Task: estimate the rev-vdW-DF2//r2SCAN+rVV10 result for SiH2I2 adsorbed on Si(100)-(2×1), with one F on each dimer atom (coverage 0.85 per nm², intact) (remark: not checked against measurements; at best metastable, as a reacted form is lower in r2SCAN+rVV10).
Answer: Ead (negative values indicate attraction to the surface) -0.32 eV

Q: What does HSE06 (partly with r2SCAN force constants) + T-matrix and Boltzmann transport give for a Pb atom occupying a Si lattice site in 4H-carborundum (4H, Si(h) site, neutral defects at 1×10²⁰ cm⁻³, directionally averaged) (remark: the same calculation in r2SCAN missed its lab check; from a small supercell, whose images affect the defect strongly)?
A: The lattice contribution to thermal conductivity at room temperature including boundary scattering with Lb = 20 nm is 26.8 W/(m K), the lattice contribution to thermal conductivity at room temperature including boundary scattering with Lb = 100 nm is 58.3 W/(m K) and the lattice contribution to thermal conductivity at room temperature including boundary scattering with Lb = 1000 nm is 89.8 W/(m K).

Q: What does RPBE at r2SCAN's lattice give for a Zr atom occupying a Hf lattice site complexed with an interstitial N atom in monoclinic hafnium(IV) oxide in P2_1/c (charge +3, C1 symmetry, local vibrational mode: the highest of 2) (remark: its lab check passed, but had no case like this; the structure may be metastable in r2SCAN)?
A: The harmonic wavenumber for a supercell of 96 lattice sites with single-k-point sampling is 998 1/cm.

Task: estimate the HSE06 on r2SCAN geometries result for an O atom (bonded to 3 In; to 4 In without the defect; 2.93 Å from the defect) at an O vacancy (charge 0; the missing O was bonded to 3 In; nearest metals In at 1.9 Å, In at 2.0 Å, In at 3.0 Å, Zn at 3.3 Å and In at 3.6 Å) in amorphous InGaZnO4 of low density (4.75 g/cm³) (remark: such values missed their lab check; a learned potential made the glass; the sign means little, as η is near 1).
Answer: C_Q(¹⁷O) 2.65 MHz

Task: estimate the HSE06 on r2SCAN geometries result for an O atom (bonded to 1 In, 1 Ga and 1 Zn; 3.13 Å from the defect) at interstitial H (charge -1; as H on metal; nearest metals Zn at 1.8 Å, In at 1.9 Å, Zn at 2.4 Å, In at 3.3 Å and Zn at 3.4 Å) in In-Ga-Zn oxide (amorphous, 2:1:2 metal atomic ratio) (remark: such values missed their lab check; a learned potential made the glass; usually not the lowest form at this charge).
Answer: C_Q(¹⁷O) 4.49 MHz

Q: What does r2SCAN-D4//ωB97X-D3(BJ) give for the gas-phase ion-pair formation e⁻ + IrO2Cl → IrO2⁺ + Cl⁻ + e⁻ (remark: not checked against measurements)?
A: The thermochemical threshold at 0 K is 10.60 eV.

Q: What does HSE06 (partly with r2SCAN force constants) + T-matrix and Boltzmann transport give for an interstitial Mg atom in zinc-blende indium monophosphide in F-43m (1×10²⁰ cm⁻³ of defects in the +2 charge state, neglecting phonon-carrier scattering) (remark: the same calculation in r2SCAN missed its lab check on dopants that give free carriers; the defect's scattering is probably a little low)?
A: The lattice contribution to thermal conductivity at room temperature including boundary scattering with Lb = 20 nm is 3.60 W/(m K), the lattice contribution to thermal conductivity at room temperature including boundary scattering with Lb = 100 nm is 8.03 W/(m K) and the lattice contribution to thermal conductivity at room temperature including boundary scattering with Lb = 1000 nm is 18.3 W/(m K).

Q: What does r2SCAN+rVV10 give for a reorganized amorphous Si3N4 surface with NH2 and NH terminations after HF adsorption to a coverage of 6.9 nm⁻² (A = 1.16 nm² per surface cell) (remark: a rebuilt layer, which a real surface needn't reach; one patch of a glass that a learned potential made)?
A: The shift of the vacuum level from the unmodified surface, relative to the potential deep in the slab is 0.50 eV.